In-Ga-O in the amorphous phase (In:Ga at. ratio 3:1), O atom (bonded to 2 In and 1 Ga; to 3 In and 1 Ga without the defect; 2.84 Å from the defect) at an O vacancy with one H 3.7 Å away (charge -1; as H on metal; the missing O was bonded to 2 In and 1 Ga; the metals nearest to the vacant site are In at 2.0 Å, In at 2.0 Å, In at 3.4 Å, In at 3.4 Å and In at 3.5 Å) / DFT-r2SCAN (remark: such values missed their lab check; a learned potential made the glass; metals trap two of the electrons, and in HSE06 such forms are almost never as stable as charge +1) / quadrupole coupling C_Q of ¹⁷O 4.61 MHz / field-gradient asymmetry η 0.86
In-Ga-O in the amorphous phase (In:Ga at. ratio 1:5), O atom (bonded to 3 Ga; 2.98 Å from the defect) at an O vacancy (charge 0; the missing O was bonded to 3 Ga; nearest metals Ga at 1.5 Å, Ga at 1.6 Å, Ga at 2.3 Å, In at 3.5 Å and Ga at 3.7 Å) / LAK on r²SCAN geometries (remark: such values missed their lab check; a learned potential made the glass) / quadrupole coupling C_Q of ¹⁷O 5.51 MHz
amorphous indium gallium zinc oxide with an atomic ratio of In:Ga:Zn = 1:3:6, O atom (bonded to 1 In, 1 Ga and 1 Zn; 3.11 Å from the defect) at an O vacancy holding two H (charge 0; as two H on metals; the missing O was bonded to 4 Zn; nearest metals Zn at 1.8 Å, Zn at 2.1 Å, Zn at 2.4 Å, Zn at 2.8 Å and Ga at 3.4 Å) / LAK on r²SCAN geometries (remark: such values missed their lab check; a learned potential made the glass) / quadrupole coupling C_Q of ¹⁷O 3.13 MHz
amorphous indium gallium zinc oxide with an atomic ratio of In:Ga:Zn = 1:2:1, O atom (bonded to 1 In, 1 Ga and 2 Zn; 3.15 Å from the defect) at an O vacancy (charge 0; the missing O was bonded to 1 In and 2 Ga; nearest metals Ga at 1.5 Å, Ga at 1.8 Å, In at 2.9 Å, In at 2.9 Å and Zn at 3.2 Å) / DFT-r2SCAN (remark: such values missed their lab check; a learned potential made the glass) / quadrupole coupling C_Q of ¹⁷O -2.26 MHz / field-gradient asymmetry η 0.71
Ga-Zn-O in the amorphous phase (Ga:Zn at. ratio 1:2), O atom (bonded to 2 Ga and 2 Zn; 3.73 Å from the defect) at an O vacancy (charge +2; the missing O was bonded to 4 Zn; nearest metals Zn at 2.2 Å, Zn at 2.6 Å, Zn at 2.8 Å, Ga at 3.1 Å and Zn at 3.3 Å) / HSE06 on r²SCAN geometries (remark: such values missed their lab check; a learned potential made the glass; includes a lasting rearrangement of the glass) / quadrupole coupling C_Q of ¹⁷O 2.34 MHz
In-Zn-O in the amorphous phase (In:Zn at. ratio 1:2), O atom (bonded to 4 Zn; 3.01 Å from the defect) at an O vacancy holding one H (charge -1; as H on metal; the missing O was bonded to 2 In and 2 Zn; nearest metals Zn at 1.9 Å, In at 1.9 Å, Zn at 2.4 Å, In at 2.6 Å and Zn at 3.0 Å) / LAK on r²SCAN geometries (remark: such values missed their lab check; a learned potential made the glass; it may ionize in a larger cell; metals trap two of the electrons, and in HSE06 such forms are almost never as stable as charge +1) / quadrupole coupling C_Q of ¹⁷O -3.59 MHz
In-Zn-O in the amorphous phase (In:Zn at. ratio 2:1), O atom (bonded to 2 In and 2 Zn; 3.53 Å from the defect) at interstitial H (charge -1; as a hydroxyl; nearest metals In at 2.2 Å, In at 2.5 Å, Zn at 2.5 Å, In at 2.9 Å and Zn at 3.2 Å) / DFT-r2SCAN (remark: such values missed their lab check; a learned potential made the glass; it may ionize in a larger cell; metals trap two of the electrons, and in HSE06 such forms are almost never as stable as charge +1) / quadrupole coupling C_Q of ¹⁷O 3.58 MHz / field-gradient asymmetry η 0.43
amorphous In-Ga-Zn oxide (In:Ga:Zn = 4:1:1), O atom (neighbours In at 2.19 Å (which has 6 O), In at 2.21 Å (4 O), In at 2.23 Å (6 O), In at 2.23 Å (6 O); 2.85 Å from the defect) at interstitial H (charge -1; as H on metal; nearest metals In at 1.8 Å, In at 3.1 Å, In at 3.4 Å, In at 3.5 Å and In at 3.5 Å) / HSE06 on r²SCAN geometries (remark: such values missed their lab check; a learned potential made the glass; usually not the lowest form at this charge) / quadrupole coupling C_Q of ¹⁷O 1.91 MHz / field-gradient asymmetry η 0.44
amorphous indium gallium zinc oxide with an atomic ratio of In:Ga:Zn = 1:3:2, O atom (bonded to 1 Ga and 3 Zn; 2.96 Å from the defect) at an O vacancy (charge 0; the missing O was bonded to 1 Ga and 3 Zn; nearest metals Zn at 1.2 Å, Ga at 1.4 Å, Zn at 3.0 Å, Zn at 3.2 Å and Ga at 3.2 Å) / LAK on r²SCAN geometries (remark: such values missed their lab check; a learned potential made the glass; includes a lasting rearrangement of the glass) / quadrupole coupling C_Q of ¹⁷O 2.36 MHz
amorphous indium gallium zinc oxide with an atomic ratio of In:Ga:Zn = 2:1:3, O atom (bonded to 2 In, 1 Ga and 1 Zn; to 1 In, 1 Ga and 1 Zn without the defect; 2.62 Å from the defect) at interstitial H (charge -1; as H on metal; nearest metals Zn at 1.9 Å, In at 1.9 Å, Zn at 2.1 Å, Zn at 2.2 Å and In at 3.4 Å) / LAK on r²SCAN geometries (remark: such values missed their lab check; a learned potential made the glass; usually not the lowest form at this charge; includes a lasting rearrangement of the glass) / quadrupole coupling C_Q of ¹⁷O 3.18 MHz
low-density amorphous structure of InGaZnO₄ at 5.24 grams per cubic centimetre, O atom (bonded to 3 In and 1 Zn; 2.56 Å from the defect) at an O vacancy with one H 2.6 Å away (charge -1; as H on metal; the missing O was bonded to 2 In and 2 Zn; the metals nearest to the vacant site are In at 1.6 Å, In at 2.0 Å, Zn at 2.2 Å, Zn at 2.3 Å and Ga at 3.4 Å) / HSE06 on r²SCAN geometries (remark: such values missed their lab check; a learned potential made the glass; metals trap two of the electrons, and in HSE06 such forms are almost never as stable as charge +1) / quadrupole coupling C_Q of ¹⁷O 2.10 MHz
Ga-Zn-O in the amorphous phase (Ga:Zn at. ratio 1:1), O atom (bonded to 2 Ga and 1 Zn; 3.54 Å from the defect) at interstitial H (charge -1; as H on metal; nearest metals Zn at 1.6 Å, Zn at 2.2 Å, Zn at 2.4 Å, Zn at 2.8 Å and Ga at 2.8 Å) / HSE06 on r²SCAN geometries (remark: such values missed their lab check; a learned potential made the glass; usually not the lowest form at this charge; includes a lasting rearrangement of the glass) / quadrupole coupling C_Q of ¹⁷O 4.32 MHz
In-Zn-O in the amorphous phase (In:Zn at. ratio 1:3), O atom (bonded to 3 In at 2.06 to 2.12 Å), defect-free, quenched sample 7 / r²SCAN with semicore states (remark: such values missed their lab check; a learned potential made the glass) / quadrupole coupling C_Q of ¹⁷O 4.56 MHz
amorphous indium gallium zinc oxide with an atomic ratio of In:Ga:Zn = 1:4:1, O atom (bonded to 1 In, 2 Ga and 1 Zn; 2.44 Å from the defect) at interstitial H (charge -1; as a hydroxyl; nearest metals In at 2.4 Å, Ga at 2.5 Å, Ga at 2.7 Å, In at 2.8 Å and In at 2.8 Å) / DFT-r2SCAN (remark: such values missed their lab check; a learned potential made the glass; metals trap two of the electrons, and in HSE06 such forms are almost never as stable as charge +1; includes a lasting rearrangement of the glass) / quadrupole coupling C_Q of ¹⁷O -4.74 MHz / field-gradient asymmetry η 0.14
amorphous indium gallium zinc oxide with an atomic ratio of In:Ga:Zn = 1:1:4, O atom (bonded to 4 Zn; 2.78 Å from the defect) at an O vacancy holding one H (charge -1; as H on metal; the missing O was bonded to 1 In, 1 Ga and 2 Zn; nearest metals Ga at 1.9 Å, Zn at 2.1 Å, In at 2.4 Å, Zn at 2.6 Å and In at 3.3 Å) / LAK on r²SCAN geometries (remark: such values missed their lab check; a learned potential made the glass; it may ionize in a larger cell; metals trap two of the electrons, and in HSE06 such forms are almost never as stable as charge +1) / quadrupole coupling C_Q of ¹⁷O 2.73 MHz
Ga-Zn-O in the amorphous phase (Ga:Zn at. ratio 5:1), O atom (bonded to 3 Ga; 3.59 Å from the defect) at an O vacancy holding two H (charge 0; as two H on metals; the missing O was bonded to 3 Ga; nearest metals Ga at 1.7 Å, Ga at 1.9 Å, Ga at 2.0 Å, Ga at 3.2 Å and Zn at 3.2 Å) / HSE06 on r²SCAN geometries (remark: such values missed their lab check; a learned potential made the glass; includes a lasting rearrangement of the glass) / quadrupole coupling C_Q of ¹⁷O 5.64 MHz
In-Ga-O in the amorphous phase (In:Ga at. ratio 1:2), O atom (bonded to 2 In and 1 Ga; 3.32 Å from the defect) at an O vacancy holding one H (charge +1; as H on metal; the missing O was bonded to 3 Ga; nearest metals Ga at 1.9 Å, Ga at 1.9 Å, Ga at 2.6 Å, In at 3.2 Å and Ga at 3.3 Å) / LAK on r²SCAN geometries (remark: such values missed their lab check; a learned potential made the glass) / quadrupole coupling C_Q of ¹⁷O 4.48 MHz
amorphous indium gallium zinc oxide with an atomic ratio of In:Ga:Zn = 3:1:1, O atom (bonded to 1 In, 1 Ga and 2 Zn at 1.88 to 2.35 Å), defect-free, quenched sample 7 / LAK on r²SCAN geometries (remark: such values missed their lab check; a learned potential made the glass) / quadrupole coupling C_Q of ¹⁷O -2.72 MHz
amorphous In-Ga-Zn oxide (In:Ga:Zn = 3:1:2), O atom (neighbours Ga at 2.00 Å (which has 4 O), Ga at 2.07 Å (5 O), Zn at 2.14 Å (4 O), In at 2.16 Å (5 O); 2.42 Å from the defect) at an O vacancy holding one H (charge +1; as H on metal; the missing O was bonded to 3 In and 1 Ga; nearest metals Ga at 1.9 Å, In at 2.2 Å, In at 2.3 Å, In at 2.7 Å and Zn at 3.0 Å) / LAK on r²SCAN geometries (remark: such values missed their lab check; a learned potential made the glass) / quadrupole coupling C_Q of ¹⁷O 3.56 MHz / field-gradient asymmetry η 0.77
In-Ga-O in the amorphous phase (In:Ga at. ratio 2:1), O atom (bonded to 3 In; 3.76 Å from the defect) at interstitial H (charge +1; as a hydroxyl; nearest metals In at 2.3 Å, Ga at 2.4 Å, Ga at 2.7 Å, In at 3.0 Å and In at 3.2 Å) / HSE06 on r²SCAN geometries (remark: such values missed their lab check; a learned potential made the glass) / quadrupole coupling C_Q of ¹⁷O 2.77 MHz
amorphous indium gallium zinc oxide with an atomic ratio of In:Ga:Zn = 10:1:1, O atom (bonded to 4 In; 3.71 Å from the defect) at interstitial H (charge +1; as a hydroxyl; nearest metals In at 2.7 Å, In at 2.7 Å, In at 2.9 Å, Zn at 3.1 Å and In at 3.1 Å) / LAK on r²SCAN geometries (remark: such values missed their lab check; a learned potential made the glass) / quadrupole coupling C_Q of ¹⁷O -2.17 MHz
amorphous In-Ga-Zn oxide (In:Ga:Zn = 1:1:2), O atom (bonded to 1 In, 1 Ga and 2 Zn at 1.86 to 2.32 Å), defect-free, quenched sample 7 / r²SCAN with semicore states (remark: such values missed their lab check; a learned potential made the glass) / quadrupole coupling C_Q of ¹⁷O -2.15 MHz
Ga-Zn-O in the amorphous phase (Ga:Zn at. ratio 1:5), O atom (bonded to 4 Zn at 1.93 to 2.08 Å), defect-free, quenched sample 7 / r²SCAN with semicore states (remark: such values missed their lab check; a learned potential made the glass) / quadrupole coupling C_Q of ¹⁷O 3.96 MHz
amorphous form of Ga₂O₃, O atom (bonded to 3 Ga at 1.81 to 1.97 Å) (the higher in coupling of 2 such), defect-free, quenched sample 7 / LAK on r²SCAN geometries (remark: such values missed their lab check; a learned potential made the glass) / quadrupole coupling C_Q of ¹⁷O 4.35 MHz
amorphous indium gallium zinc oxide with an atomic ratio of In:Ga:Zn = 2:1:1, O atom (bonded to 1 In, 1 Ga and 2 Zn; 3.71 Å from the defect) at interstitial H (charge -1; as a hydroxyl; nearest metals Ga at 2.2 Å, Zn at 2.3 Å, In at 2.4 Å, In at 3.0 Å and In at 3.0 Å) / LAK on r²SCAN geometries (remark: such values missed their lab check; a learned potential made the glass; it may ionize in a larger cell; metals trap two of the electrons, and in HSE06 such forms are almost never as stable as charge +1) / quadrupole coupling C_Q of ¹⁷O 2.97 MHz
In-Zn-O in the amorphous phase (In:Zn at. ratio 1:1), O atom (bonded to 4 In; 3.54 Å from the defect) at interstitial H (charge -1; as a hydroxyl; nearest metals Zn at 2.4 Å, Zn at 2.5 Å, Zn at 2.6 Å, Zn at 2.8 Å and In at 3.3 Å) / LAK on r²SCAN geometries (remark: such values missed their lab check; a learned potential made the glass; it may ionize in a larger cell; metals trap two of the electrons, and in HSE06 such forms are almost never as stable as charge +1) / quadrupole coupling C_Q of ¹⁷O 2.41 MHz
In-Zn-O in the amorphous phase (In:Zn at. ratio 5:1), O atom (bonded to 3 In and 1 Zn; 3.74 Å from the defect) at interstitial H (charge -1; as H on metal; nearest metals In at 1.8 Å, Zn at 1.9 Å, In at 2.8 Å, Zn at 2.9 Å and In at 2.9 Å) / LAK on r²SCAN geometries (remark: such values missed their lab check; a learned potential made the glass; usually not the lowest form at this charge) / quadrupole coupling C_Q of ¹⁷O -1.61 MHz
Ga-Zn-O in the amorphous phase (Ga:Zn at. ratio 2:1), O atom (bonded to 2 Ga and 1 Zn; 2.95 Å from the defect) at an O vacancy (charge 0; the missing O was bonded to 3 Ga; nearest metals Ga at 1.4 Å, Ga at 2.2 Å, Ga at 2.8 Å, Zn at 3.3 Å and Ga at 3.3 Å) / HSE06 on r²SCAN geometries (remark: such values missed their lab check; a learned potential made the glass) / quadrupole coupling C_Q of ¹⁷O 4.97 MHz
amorphous In-Ga oxide (In:Ga = 1:1), O atom (bonded to 2 In and 2 Ga; to 2 In and 1 Ga without the defect; 3.97 Å from the defect) at an O vacancy holding one H (charge -1; as H on metal; the missing O was bonded to 1 In and 2 Ga; nearest metals Ga at 1.7 Å, In at 2.0 Å, Ga at 3.0 Å, Ga at 3.5 Å and Ga at 3.5 Å) / DFT-r2SCAN (remark: such values missed their lab check; a learned potential made the glass; it may ionize in a larger cell; metals trap two of the electrons, and in HSE06 such forms are almost never as stable as charge +1; includes a lasting rearrangement of the glass) / quadrupole coupling C_Q of ¹⁷O 2.18 MHz / field-gradient asymmetry η 0.11
amorphous In-Ga-Zn oxide (In:Ga:Zn = 5:1:6), O atom (bonded to 3 In and 1 Zn; 2.93 Å from the defect) at an O vacancy holding two H (charge 0; as one H on metal and a hydroxyl; the missing O was bonded to 2 In and 1 Ga; nearest metals Ga at 1.9 Å, In at 2.3 Å, In at 2.5 Å, Zn at 3.2 Å and Zn at 3.8 Å) / HSE06 on r²SCAN geometries (remark: such values missed their lab check; a learned potential made the glass; it may ionize in a larger cell) / quadrupole coupling C_Q of ¹⁷O 3.84 MHz
amorphous In-Ga-Zn oxide (In:Ga:Zn = 2:3:1), O atom (bonded to 2 In and 2 Ga at 1.87 to 2.23 Å), defect-free, quenched sample 6 / LAK on r²SCAN geometries (remark: such values missed their lab check; a learned potential made the glass) / quadrupole coupling C_Q of ¹⁷O 1.19 MHz
amorphous form of In₂O₃, O atom (neighbours In at 2.07 Å (which has 5 O), In at 2.12 Å (5 O), In at 2.17 Å (6 O), In at 2.29 Å (5 O); 2.72 Å from the defect) at interstitial H (charge -1; as H on metal; nearest metals In at 1.7 Å, In at 3.1 Å, In at 3.1 Å, In at 3.2 Å and In at 3.5 Å) / DFT-r2SCAN (remark: such values missed their lab check; a learned potential made the glass; usually not the lowest form at this charge; includes a lasting rearrangement of the glass) / quadrupole coupling C_Q of ¹⁷O -3.06 MHz / field-gradient asymmetry η 0.21